Relaxed structures from a DFT study of Ru on Ga's site in GaAlSb2 (P-4m2)

They can include metastable forms and reference structures, such as a clean host or a free molecule. Learned potentials proposed many of the starting structures, and made any amorphous part.

A periodic cell (Al12Ga11RuSb24, charge -1), relaxed in r2SCAN+rVV10:
48
Lattice="-4.3383 -8.6766 -6.1288 4.3383 -8.6766 6.1288 -8.6766 4.3383 6.1288" pbc="T T T"
Al -6.482 -6.551 -3.146
Sb -2.205 -13.008 -1.566
Sb -6.367 -4.367 -1.604
Sb -2.112 -4.383 -1.581
Sb -6.517 -8.687 -1.544
Sb -2.171 -8.695 -1.55
Ga -0.054 -13.094 0.003
Ga -8.647 -8.705 0.045
Ga -4.338 -8.69 -0.022
Ga -0.013 -8.696 -0.002
Ga -8.455 -4.358 -0.017
Ga -4.257 -4.344 -0.031
Sb -0.027 -15.42 1.358
Sb -0.003 -1.976 1.36
Sb -4.35 -10.863 1.505
Sb 0.004 -10.879 1.527
Sb -8.644 -6.508 1.528
Sb -4.337 -6.515 1.5
Sb 0.012 -6.507 1.528
Sb -8.65 -2.2 1.525
Sb -4.362 -2.186 1.511
Al -2.178 -10.848 3.046
Al -10.888 -6.496 2.982
Al -10.895 -2.221 2.974
Al -2.136 -2.149 2.99
Al -6.472 -10.895 3.131
Al 2.149 -10.82 3.121
Al 2.154 -6.569 3.128
Al -6.492 -6.524 3.082
Al -2.178 -6.511 3.053
Al -6.502 -2.181 3.091
Sb -6.547 -8.689 4.622
Sb -2.303 -8.681 4.587
Sb -6.503 -4.351 4.621
Sb -2.18 -4.322 4.561
Sb -6.464 -0.011 4.623
Sb -6.35 -13.014 4.769
Sb 2.046 -8.7 4.786
Ga -0.186 -8.692 6.132
Ga -0.022 -4.358 6.11
Ga -4.322 -4.342 6.145
Ga -8.645 0.044 6.13
Ga -4.412 -8.675 6.18
Sb -4.339 -6.493 7.709
Sb -0.047 -6.515 7.654
Sb -4.326 -2.203 7.716
Al -2.162 -6.465 9.277
Ru -4.319 -4.356 11.976

A periodic cell (Al12Ga11RuSb24, charge -1, atomic moments summing to 1.4 μB), relaxed in r2SCAN+rVV10:
48
Lattice="-4.3383 -8.6766 -6.1288 4.3383 -8.6766 6.1288 -8.6766 4.3383 6.1288" pbc="T T T"
Al -2.164 -10.85 -3.052
Al -6.506 -6.503 -3.059
Al -2.17 -6.494 -3.059
Sb -2.172 -13.041 -1.54
Sb -6.523 -8.669 -1.513
Sb -2.149 -8.67 -1.523
Sb -6.487 -4.326 -1.527
Sb -2.16 -4.309 -1.533
Ga -0.016 -13.109 0.012
Ga -4.33 -8.672 -0.012
Ga -8.684 -4.333 -0.043
Ga -4.324 -4.318 0.002
Ga 0.005 -4.25 0.008
Sb -0.002 -15.32 1.538
Sb 0.009 -10.879 1.504
Sb -4.333 -10.847 1.502
Sb -8.679 -6.492 1.516
Sb -4.341 -6.504 1.515
Sb -0.001 -6.472 1.504
Sb -8.682 -2.177 1.514
Sb -4.335 -2.148 1.522
Sb 0.011 -2.045 1.539
Al -2.162 -10.849 3.049
Al -6.494 -10.878 3.053
Al 2.164 -10.818 3.058
Al -6.516 -6.518 3.063
Al -2.169 -6.508 3.056
Al 2.155 -6.539 3.06
Al -6.513 -2.16 3.056
Al -2.162 -2.161 3.073
Sb -6.556 -13.015 4.636
Sb -6.527 -8.701 4.592
Sb -2.183 -8.681 4.589
Sb 2.224 -8.677 4.646
Sb -6.508 -4.338 4.592
Sb -2.174 -4.345 4.598
Sb -6.508 0.015 4.593
Ga -4.354 -8.689 6.114
Ga 0.011 -8.678 6.087
Ga 0.003 -4.353 6.122
Ga -8.67 -4.333 6.134
Ga -4.339 -4.349 6.13
Ga -4.351 0 6.142
Sb -4.338 -6.522 7.648
Sb 0.003 -6.522 7.641
Sb -4.343 -2.18 7.652
Al -2.158 -6.482 9.186
Ru -4.334 -4.343 12.243

A periodic cell (Al12Ga11RuSb24, charge -3), relaxed in r2SCAN+rVV10 with forces of up to 0.11 eV/Å left:
48
Lattice="-4.3383 -8.6766 -6.1288 4.3383 -8.6766 6.1288 -8.6766 4.3383 6.1288" pbc="T T T"
Al -6.468 -6.506 -3.084
Al -2.199 -6.487 -3.064
Al -2.183 -10.887 -3.05
Sb -2.13 -8.682 -1.553
Sb -2.178 -13.086 -1.548
Sb -6.524 -8.674 -1.528
Sb -6.426 -4.321 -1.548
Sb -2.123 -4.3 -1.54
Ga -8.636 -4.327 -0.077
Ga -8.665 -8.687 0.034
Ga -4.313 -8.681 -0.036
Ga -0.003 -8.69 0
Ga -4.282 -4.31 -0.004
Ga -0.05 -13.21 0.059
Ga 0.017 -4.187 0.058
Sb 0.009 -15.474 1.506
Sb -4.344 -10.864 1.476
Sb 0.008 -10.911 1.474
Sb -8.685 -6.485 1.517
Sb -4.354 -6.512 1.502
Sb -0.031 -6.466 1.466
Sb -8.683 -2.185 1.527
Sb -4.322 -2.147 1.52
Sb 0.033 -1.945 1.53
Al -2.163 -10.852 3.026
Al 2.107 -6.584 3.048
Al -2.186 -6.53 3.049
Al -6.48 -10.92 3.068
Al 2.14 -10.798 3.064
Al -6.528 -6.54 3.068
Al -2.126 -2.178 3.062
Al -6.503 -2.144 3.061
Sb -6.57 -8.723 4.598
Sb -2.24 -8.698 4.582
Sb 2.218 -8.681 4.644
Sb -2.182 -4.367 4.598
Sb -6.506 -4.341 4.587
Sb -6.494 0.02 4.616
Sb -6.528 -13.021 4.673
Ga -0.002 -8.706 6.031
Ga -4.398 -8.695 6.122
Ga -4.34 -4.365 6.141
Ga 0.003 -4.402 6.125
Sb 0.008 -6.568 7.64
Sb -4.341 -6.532 7.674
Sb -4.349 -2.198 7.677
Al -2.137 -6.459 9.208
Ru -4.336 -4.379 12.137

A periodic cell (Al12Ga11RuSb24, charge -3, atomic moments summing to 1.4 μB), relaxed in r2SCAN+rVV10:
48
Lattice="-4.3383 -8.6766 -6.1288 4.3383 -8.6766 6.1288 -8.6766 4.3383 6.1288" pbc="T T T"
Al -2.234 -10.871 -3.104
Al -6.46 -6.474 -3.11
Al -2.248 -6.469 -3.095
Sb -6.518 -8.662 -1.564
Sb -2.159 -8.669 -1.581
Sb -2.182 -13.034 -1.542
Sb -6.429 -4.311 -1.541
Sb -2.104 -4.324 -1.525
Ga -4.326 -8.668 -0.05
Ga -8.655 -8.689 0.023
Ga -0.026 -8.68 -0.006
Ga -8.589 -4.318 -0.022
Ga -4.275 -4.307 -0.01
Ga -0.071 -13.092 0.086
Ga 0.018 -4.27 0.093
Sb -0.016 -15.362 1.431
Sb 0 -1.995 1.428
Sb -4.349 -10.839 1.474
Sb -0.01 -10.849 1.512
Sb -8.679 -6.494 1.526
Sb -4.349 -6.506 1.503
Sb -0.009 -6.515 1.521
Sb -8.693 -2.167 1.547
Sb -4.337 -2.147 1.521
Al -2.187 -10.828 3.044
Al -2.114 -2.178 3.027
Al -6.471 -10.874 3.096
Al 2.131 -10.798 3.111
Al 2.134 -6.582 3.115
Al -6.517 -6.526 3.079
Al -2.189 -6.521 3.064
Al -6.505 -2.149 3.073
Sb -6.409 -13.014 4.628
Sb -6.583 -8.685 4.629
Sb -2.265 -8.681 4.605
Sb -6.509 -4.333 4.608
Sb -2.195 -4.343 4.597
Sb -6.503 0.007 4.632
Sb 2.226 -8.696 4.703
Ga -0.025 -8.694 6.041
Ga -0.007 -4.377 6.118
Ga -4.412 -8.669 6.155
Ga -4.342 -4.354 6.167
Sb 0.005 -6.55 7.63
Sb -4.348 -6.515 7.712
Sb -4.343 -2.182 7.701
Al -2.124 -6.477 9.223
Ru -4.246 -4.337 12.095

A periodic cell (Al12Ga11RuSb24, charge -2, atomic moments summing to 0.7 μB), relaxed in r2SCAN+rVV10:
48
Lattice="-4.3383 -8.6766 -6.1288 4.3383 -8.6766 6.1288 -8.6766 4.3383 6.1288" pbc="T T T"
Al -2.208 -10.85 -3.054
Al -6.537 -6.458 -3.017
Al -2.218 -6.477 -3.047
Sb -2.166 -13.047 -1.547
Sb -6.542 -8.654 -1.51
Sb -2.145 -8.665 -1.524
Sb -6.49 -4.282 -1.493
Sb -2.151 -4.299 -1.518
Ga -4.333 -8.663 -0.023
Ga 0.001 -8.68 0.02
Ga -8.707 -4.323 -0.042
Ga -4.314 -4.307 0.018
Ga -0.026 -13.163 0.053
Ga 0.004 -4.201 0.055
Sb 0.022 -10.894 1.507
Sb -4.326 -10.846 1.478
Sb -8.713 -6.491 1.514
Sb -4.357 -6.506 1.523
Sb 0.004 -6.469 1.505
Sb -8.725 -2.17 1.522
Sb -4.347 -2.138 1.531
Sb -0.025 -1.959 1.536
Sb -0.065 -15.375 1.586
Al -6.487 -10.876 3.02
Al -2.159 -10.835 3.043
Al 2.171 -10.794 3.08
Al 2.152 -6.577 3.087
Al -6.547 -6.532 3.064
Al -2.172 -6.51 3.053
Al -6.541 -2.154 3.051
Al -2.171 -2.156 3.084
Sb -6.494 -13.045 4.527
Sb -6.547 -8.72 4.591
Sb -2.163 -8.677 4.587
Sb -6.522 -4.339 4.585
Sb -2.18 -4.348 4.602
Sb -6.531 0.023 4.592
Sb 2.369 -8.689 4.7
Ga 0.09 -8.705 6.028
Ru -8.513 -12.98 6.103
Ga -4.354 -8.699 6.092
Ga -4.349 -4.361 6.126
Ga 0.01 -4.376 6.118
Ga -4.373 -0.003 6.141
Sb 0.028 -6.559 7.611
Sb -4.352 -6.542 7.636
Sb -4.358 -2.185 7.648
Al -2.139 -6.513 9.124

A periodic cell (Al12Ga11RuSb24, charge -2, atomic moments summing to 2.1 μB), relaxed in r2SCAN+rVV10:
48
Lattice="-4.3383 -8.6766 -6.1288 4.3383 -8.6766 6.1288 -8.6766 4.3383 6.1288" pbc="T T T"
Al -2.196 -10.895 -3.083
Al -6.472 -6.492 -3.089
Al -2.198 -6.481 -3.074
Sb -6.506 -8.681 -1.556
Sb -2.163 -8.688 -1.573
Sb -2.158 -13.057 -1.535
Sb -6.492 -4.334 -1.529
Sb -2.142 -4.329 -1.524
Ga -8.695 -4.338 -0.051
Ga -0.021 -13.064 0.048
Ga -4.325 -8.683 -0.031
Ru -13.002 -4.353 0.008
Ga -4.319 -4.324 -0.008
Ga 0.004 -4.323 0.044
Sb 0.012 -15.259 1.494
Sb -4.342 -10.857 1.488
Sb -0.005 -10.854 1.504
Sb -8.68 -6.506 1.509
Sb -4.341 -6.515 1.505
Sb -0.004 -6.533 1.505
Sb -8.686 -2.188 1.521
Sb -4.325 -2.157 1.515
Sb 0.008 -2.13 1.491
Al -2.176 -10.852 3.047
Al -6.503 -2.166 3.05
Al -2.133 -2.2 3.049
Al -6.489 -10.889 3.072
Al 2.147 -10.831 3.069
Al 2.15 -6.569 3.072
Al -6.514 -6.531 3.058
Al -2.173 -6.532 3.056
Sb -6.565 -13.027 4.633
Sb -6.54 -8.699 4.6
Sb -2.195 -8.695 4.599
Sb 2.258 -8.705 4.632
Sb -2.183 -4.364 4.601
Sb -6.502 -4.347 4.587
Sb -6.515 -0.005 4.599
Ga -4.365 -8.693 6.127
Ga 0.038 -8.689 6.059
Ga -8.689 -4.354 6.106
Ga -4.342 -4.358 6.148
Ga 0.007 -4.375 6.115
Ga -4.333 -0.01 6.119
Sb 0.011 -6.543 7.637
Sb -4.342 -6.531 7.665
Sb -4.34 -2.176 7.658
Al -2.144 -6.489 9.2

A periodic cell (Al12Ga11RuSb24, atomic moments summing to 0.7 μB), relaxed in r2SCAN+rVV10:
48
Lattice="-4.3383 -8.6766 -6.1288 4.3383 -8.6766 6.1288 -8.6766 4.3383 6.1288" pbc="T T T"
Al -2.2 -10.829 -3.082
Al -2.197 -6.512 -3.082
Al -6.548 -6.489 -3.026
Sb -2.165 -13.012 -1.539
Sb -6.526 -8.668 -1.511
Sb -2.157 -8.67 -1.521
Sb -6.536 -4.314 -1.505
Sb -2.198 -4.342 -1.525
Ga -4.327 -13.015 -0.004
Ga -4.335 -8.663 -0.012
Ru -12.916 -4.326 0.04
Ga -8.736 -4.338 -0.015
Ga -4.364 -4.33 0.018
Ga -0.013 -4.307 -0.015
Sb -0.073 -15.257 1.53
Sb 0.037 -10.857 1.543
Sb -4.313 -10.836 1.5
Sb -8.702 -6.504 1.513
Sb -4.341 -6.51 1.526
Sb 0.027 -6.497 1.54
Sb -8.706 -2.169 1.507
Sb -4.357 -2.159 1.531
Sb -0.069 -2.087 1.508
Al -6.489 -10.844 3.015
Al -2.153 -10.849 3.057
Al -6.526 -6.513 3.054
Al -2.16 -6.51 3.06
Al -6.54 -2.17 3.052
Al -2.206 -2.17 3.095
Sb -6.576 -13.018 4.553
Sb -6.499 -8.695 4.58
Sb -2.118 -8.683 4.591
Sb -2.164 -4.352 4.606
Sb -6.509 -4.341 4.588
Sb -6.526 0.01 4.582
Sb 2.343 -8.688 4.711
Ga -8.665 -8.71 6.118
Ga -4.314 -8.696 6.092
Ga 0.073 -8.683 6.121
Ga -8.662 -4.337 6.133
Ga -4.338 -4.349 6.119
Ga -4.368 0.004 6.124
Sb -4.341 -6.531 7.618
Sb 0.006 -6.509 7.637
Sb -4.335 -2.174 7.629
Al -2.172 -6.519 9.144
Al -6.463 -6.509 9.211
Al -6.465 -2.184 9.214

A periodic cell (Al24Ga23RuSb48, charge -1, atomic moments summing to 1.4 μB), relaxed in r2SCAN+rVV10:
96
Lattice="8.6766 0 -12.2576 4.3383 13.0149 -6.1288 8.6766 4.3383 12.2576" pbc="T T T"
Al 10.885 10.879 -15.369
Sb 10.861 8.696 -13.813
Sb 10.846 13.021 -13.786
Sb 15.187 13.015 -13.79
Ga 8.696 8.668 -12.276
Ga 13.017 8.675 -12.268
Ga 13.019 13.013 -12.268
Ga 8.667 4.273 -12.221
Sb 8.687 10.835 -10.752
Sb 8.655 2.079 -10.706
Sb 8.678 6.489 -10.747
Sb 13.011 6.503 -10.745
Sb 13.022 10.843 -10.74
Sb 17.348 15.179 -10.746
Al 6.502 2.191 -9.176
Al 10.828 2.176 -9.196
Al 6.512 6.506 -9.193
Al 10.842 6.51 -9.199
Al 6.525 10.84 -9.208
Al 15.19 10.846 -9.194
Al 10.85 10.854 -9.202
Sb 10.852 4.344 -7.653
Sb 6.507 8.674 -7.662
Sb 10.838 8.684 -7.662
Sb 15.187 8.676 -7.651
Sb 10.863 13.015 -7.651
Sb 15.204 13.019 -7.654
Sb 6.494 4.352 -7.631
Sb 6.455 12.942 -7.597
Ga 8.667 13.004 -6.159
Ga 4.346 0.002 -6.125
Ga 4.328 4.349 -6.102
Ga 8.68 4.342 -6.133
Ga 13.015 4.343 -6.126
Ga 8.67 8.681 -6.131
Ga 13.008 8.677 -6.139
Ga 4.347 8.751 -6.115
Ga 13.033 13.017 -6.135
Ga 17.374 13.026 -6.13
Sb 4.385 10.993 -4.673
Sb 4.313 2.165 -4.582
Sb 8.673 2.168 -4.612
Sb 4.333 6.545 -4.608
Sb 8.667 6.51 -4.607
Sb 13.006 6.516 -4.609
Sb 8.693 10.849 -4.606
Sb 13.024 10.845 -4.611
Sb 17.355 10.85 -4.606
Sb 13.016 15.186 -4.607
Sb 17.363 15.204 -4.618
Al 6.503 2.164 -3.069
Al 10.843 2.174 -3.071
Al 2.169 6.5 -3.06
Al 6.499 6.512 -3.062
Al 10.836 6.51 -3.067
Al 15.163 6.485 -3.055
Al 10.856 10.841 -3.067
Al 15.189 10.838 -3.06
Al 6.512 10.851 -3.08
Al 15.196 15.189 -3.072
Al 2.142 2.115 -3.02
Sb 2.146 4.322 -1.522
Sb 6.487 4.336 -1.527
Sb 10.823 4.341 -1.529
Sb 15.217 4.334 -1.493
Sb 6.516 8.684 -1.525
Sb 10.853 8.677 -1.519
Sb 15.191 8.664 -1.521
Sb 10.851 13.012 -1.526
Sb 15.189 13.018 -1.529
Ga 4.317 4.323 -0.002
Ga 8.659 4.337 -0.009
Ga 13.017 4.349 -0.038
Ru 17.346 4.391 -0.039
Ga 8.683 8.673 0.004
Ga 13.023 8.669 0.005
Ga 8.674 13.011 -0.008
Ga 13.021 13.02 0.002
Sb 4.326 2.152 1.518
Sb 8.677 6.502 1.527
Sb 13.018 6.499 1.524
Sb 8.687 10.845 1.525
Sb 13.017 10.846 1.523
Sb 13.011 15.183 1.529
Al 6.497 2.167 3.055
Al 6.502 6.507 3.061
Al 10.854 6.509 3.065
Al 10.854 10.852 3.076
Al 10.831 15.214 3.066
Sb 6.508 4.337 4.603
Sb 10.851 4.34 4.608
Sb 10.845 8.676 4.614
Sb 10.861 13.032 4.6
Ga 8.679 4.333 6.132
Ga 8.677 8.668 6.143
Sb 8.665 6.497 7.665

A periodic cell (Al24Ga23RuSb48, charge +1), relaxed in r2SCAN+rVV10:
96
Lattice="8.6766 0 -12.2576 4.3383 13.0149 -6.1288 8.6766 4.3383 12.2576" pbc="T T T"
Sb 10.849 8.692 -13.791
Sb 10.842 13.018 -13.77
Sb 15.191 13.02 -13.766
Ga 13.013 8.681 -12.262
Ga 13.017 13.012 -12.252
Sb 8.673 2.096 -10.8
Sb 8.678 6.493 -10.738
Sb 13.016 6.509 -10.747
Sb 8.667 10.844 -10.724
Sb 13.008 10.844 -10.734
Sb 17.359 15.199 -10.724
Al 10.854 2.148 -9.207
Al 10.851 6.502 -9.203
Al 10.842 10.835 -9.189
Al 15.178 10.845 -9.197
Al 15.186 15.182 -9.192
Sb 6.517 4.331 -7.664
Sb 10.835 4.328 -7.669
Sb 6.512 8.668 -7.656
Sb 15.18 8.678 -7.657
Sb 10.824 13.013 -7.663
Sb 15.165 13.012 -7.657
Sb 10.849 8.664 -7.649
Sb 6.432 13.015 -7.591
Ga 8.679 4.332 -6.132
Ga 13.017 4.328 -6.146
Ga 8.681 8.67 -6.131
Ga 13.022 8.667 -6.123
Ga 8.671 13.015 -6.105
Ga 12.995 13.013 -6.133
Ga 17.334 13.01 -6.137
Sb 4.341 10.918 -4.667
Sb 4.327 2.163 -4.595
Sb 8.679 2.167 -4.607
Sb 4.341 6.512 -4.614
Sb 8.681 6.502 -4.614
Sb 13.018 6.485 -4.605
Sb 8.678 10.838 -4.608
Sb 13.008 10.843 -4.615
Sb 17.348 10.846 -4.612
Sb 13.008 15.184 -4.617
Sb 17.344 15.176 -4.611
Al 6.508 2.173 -3.067
Al 6.513 6.509 -3.075
Al 10.849 6.51 -3.068
Al 15.202 6.514 -3.068
Al 10.848 10.848 -3.065
Al 6.518 10.869 -3.068
Al 15.178 10.853 -3.078
Al 19.518 10.86 -3.078
Al 15.172 15.187 -3.07
Al 19.508 15.209 -3.075
Sb 6.522 4.344 -1.53
Sb 10.866 4.34 -1.534
Sb 15.259 4.34 -1.464
Sb 2.177 4.35 -1.532
Sb 6.493 8.682 -1.542
Sb 10.843 8.679 -1.53
Sb 15.172 8.681 -1.536
Sb 10.844 13.017 -1.528
Sb 15.179 13.017 -1.532
Ga 4.351 4.344 -0.011
Ga 8.694 4.341 -0.004
Ga 13.018 4.338 0.021
Ru 17.349 4.34 -0.002
Ga 8.672 8.687 -0.018
Ga 13.01 8.68 -0.005
Ga 17.349 8.675 -0.036
Ga 8.693 13.02 0.013
Ga 13.013 13.008 -0.009
Ga 17.342 13.013 -0.01
Sb 4.343 2.179 1.516
Sb 8.667 6.516 1.505
Sb 13.005 6.514 1.519
Sb 8.67 10.844 1.518
Sb 13.009 10.847 1.517
Sb 13.012 15.182 1.507
Al 6.511 2.171 3.063
Al 6.505 6.514 3.055
Al 10.831 6.513 3.055
Al 15.168 6.489 3.054
Al 10.841 10.842 3.054
Al 15.178 10.839 3.052
Al 10.865 15.176 3.068
Al 15.158 15.174 3.069
Sb 6.508 4.343 4.592
Sb 10.84 4.343 4.593
Sb 10.843 8.677 4.598
Sb 10.83 13.009 4.601
Ga 8.674 4.338 6.117
Ga 12.999 4.335 6.131
Ga 8.673 8.685 6.116
Ga 13.007 8.669 6.117
Ga 13.008 13.017 6.1
Sb 8.675 6.509 7.634
Al 10.818 6.52 9.196

A periodic cell (Al24Ga23RuSb48, charge -2, atomic moments summing to 2.1 μB), relaxed in r2SCAN+rVV10:
96
Lattice="8.6766 0 -12.2576 4.3383 13.0149 -6.1288 8.6766 4.3383 12.2576" pbc="T T T"
Al 10.888 10.824 -15.339
Sb 10.841 8.67 -13.776
Sb 10.851 13.012 -13.808
Sb 15.178 13.009 -13.815
Ga 13.019 8.664 -12.26
Ga 8.701 13.014 -12.265
Ga 13.018 13.014 -12.28
Ga 8.675 4.308 -12.198
Ga 8.684 8.675 -12.247
Sb 8.676 2.104 -10.771
Sb 8.672 6.518 -10.727
Sb 13.015 6.498 -10.728
Sb 8.681 10.846 -10.744
Sb 13.025 10.844 -10.744
Sb 17.357 15.168 -10.744
Al 6.548 2.186 -9.212
Al 10.809 2.185 -9.215
Al 6.514 6.528 -9.176
Al 10.84 6.515 -9.186
Al 15.193 10.847 -9.195
Al 6.53 10.885 -9.174
Al 10.851 10.858 -9.206
Sb 6.504 4.347 -7.655
Sb 10.836 8.693 -7.656
Sb 10.872 13.017 -7.651
Sb 15.212 13.019 -7.652
Sb 10.862 4.341 -7.649
Sb 6.486 8.698 -7.645
Sb 15.19 8.678 -7.647
Sb 6.445 13.015 -7.616
Ga 8.652 13.019 -6.187
Ga 4.349 4.335 -6.125
Ga 8.681 4.349 -6.14
Ga 13.015 4.344 -6.111
Ga 4.34 8.704 -6.066
Ga 8.658 8.694 -6.13
Ga 13.005 8.68 -6.136
Ga 13.039 13.017 -6.136
Ga 17.383 13.025 -6.126
Sb 4.341 2.168 -4.616
Sb 8.684 2.171 -4.62
Sb 4.333 6.49 -4.601
Sb 8.671 6.516 -4.607
Sb 13.018 6.524 -4.601
Sb 13.022 10.847 -4.604
Sb 17.359 10.849 -4.599
Sb 4.339 10.909 -4.645
Sb 8.666 10.866 -4.611
Sb 13.02 15.182 -4.6
Sb 17.37 15.197 -4.607
Al 6.513 2.162 -3.077
Al 10.85 2.175 -3.073
Al 6.5 6.503 -3.059
Al 10.841 6.507 -3.066
Al 6.471 10.823 -3.089
Al 10.836 10.845 -3.075
Al 15.189 10.835 -3.051
Al 15.202 15.184 -3.068
Al 2.191 2.13 -3.045
Al 2.176 6.492 -3.047
Al 15.173 6.475 -3.038
Sb 2.143 4.32 -1.52
Sb 6.491 4.328 -1.524
Sb 10.834 4.338 -1.52
Sb 15.251 4.336 -1.491
Sb 6.523 8.673 -1.515
Sb 10.854 8.678 -1.52
Sb 15.202 8.666 -1.515
Sb 10.849 13.012 -1.522
Sb 15.187 13.015 -1.519
Ga 13.051 4.335 -0.051
Ru 0.001 0.001 -0.001
Ga 4.314 4.322 -0.002
Ga 8.662 4.33 -0.008
Ga 8.684 8.662 0.011
Ga 13.031 8.666 0.005
Ga 8.655 13.01 -0.023
Ga 13.019 13.023 0.015
Sb 4.329 2.152 1.522
Sb 8.688 6.492 1.536
Sb 13.031 6.49 1.521
Sb 8.687 10.845 1.52
Sb 13.022 10.843 1.529
Sb 13.02 15.183 1.548
Al 6.498 2.169 3.06
Al 6.511 6.502 3.071
Al 10.869 6.502 3.066
Al 10.852 10.857 3.076
Al 10.833 15.217 3.083
Sb 6.514 4.335 4.618
Sb 10.854 4.336 4.613
Sb 10.849 8.675 4.607
Sb 10.874 13.026 4.61
Ga 8.683 8.666 6.146
Ga 8.685 4.336 6.15
Sb 8.679 6.504 7.677

A periodic cell (Al24Ga23RuSb48, atomic moments summing to 0.7 μB), relaxed in r2SCAN+rVV10:
96
Lattice="8.6766 0 -12.2576 4.3383 13.0149 -6.1288 8.6766 4.3383 12.2576" pbc="T T T"
Sb 10.858 8.693 -13.808
Sb 10.842 13.012 -13.786
Sb 15.198 13.016 -13.784
Ga 8.687 8.669 -12.273
Ga 13.022 8.678 -12.277
Ga 8.676 13.012 -12.256
Ga 13.021 13.012 -12.273
Sb 8.635 2.044 -10.818
Sb 8.674 6.481 -10.751
Sb 13.014 6.508 -10.75
Sb 8.684 10.837 -10.736
Sb 13.025 10.841 -10.748
Sb 17.364 15.2 -10.717
Al 10.822 2.131 -9.249
Al 10.844 6.497 -9.211
Al 6.523 10.848 -9.178
Al 10.861 10.834 -9.203
Al 15.187 10.84 -9.193
Sb 6.509 4.325 -7.665
Sb 10.833 4.31 -7.694
Sb 6.521 8.666 -7.662
Sb 10.855 8.662 -7.659
Sb 10.899 13.011 -7.676
Sb 15.206 13.012 -7.657
Sb 15.189 8.674 -7.644
Sb 6.548 12.988 -7.567
Ga 13 4.323 -6.152
Ga 4.337 4.337 -6.128
Ga 8.682 4.332 -6.148
Ga 4.352 8.719 -6.137
Ga 8.688 8.676 -6.138
Ga 13.02 8.667 -6.123
Ga 8.761 13.007 -6.131
Ga 13.043 13.019 -6.136
Ga 17.363 13.019 -6.123
Sb 4.345 10.978 -4.695
Sb 4.328 2.164 -4.595
Sb 8.683 2.166 -4.622
Sb 4.34 6.529 -4.618
Sb 8.678 6.502 -4.625
Sb 13.009 6.483 -4.609
Sb 8.703 10.842 -4.609
Sb 13.017 10.848 -4.615
Sb 17.346 10.852 -4.595
Sb 13.009 15.184 -4.605
Sb 17.335 15.189 -4.603
Al 6.514 2.17 -3.078
Al 10.843 2.168 -3.067
Al 6.509 6.507 -3.079
Al 10.836 6.507 -3.071
Al 10.859 10.846 -3.056
Al 6.511 10.871 -3.102
Al 15.174 10.858 -3.06
Al 15.173 15.189 -3.053
Al 19.532 15.21 -3.106
Al 2.163 2.142 -3.028
Al 15.169 6.491 -3.037
Sb 6.504 8.69 -1.558
Sb 2.158 4.336 -1.527
Sb 6.486 4.338 -1.535
Sb 10.794 4.34 -1.534
Sb 10.842 8.674 -1.524
Sb 15.159 8.682 -1.53
Sb 10.85 13.018 -1.514
Sb 15.174 13.021 -1.51
Sb 15.159 4.357 -1.4
Ga 4.326 4.332 -0.005
Ga 8.642 4.337 0
Ga 12.932 4.347 0.012
Ga 17.331 8.636 -0.017
Ga 8.667 8.683 -0.014
Ga 13.002 8.675 0.01
Ga 8.687 13.024 0.015
Ga 13.009 13.025 0.025
Sb 4.346 2.161 1.513
Sb 8.659 6.513 1.516
Sb 12.976 6.51 1.536
Sb 8.679 10.845 1.523
Sb 13.007 10.847 1.53
Sb 13.015 15.194 1.556
Al 15.166 6.491 3.042
Al 6.505 2.172 3.072
Al 6.498 6.511 3.064
Al 10.816 6.519 3.079
Al 10.842 10.848 3.075
Al 15.185 10.835 3.056
Al 10.853 15.217 3.112
Sb 6.51 4.343 4.608
Sb 10.836 4.345 4.615
Sb 10.831 8.682 4.625
Sb 10.851 13.022 4.611
Ga 8.672 4.337 6.149
Ga 8.669 8.671 6.16
Sb 8.669 6.495 7.686
Al 10.847 10.847 9.187
Ru 8.691 4.346 12.15
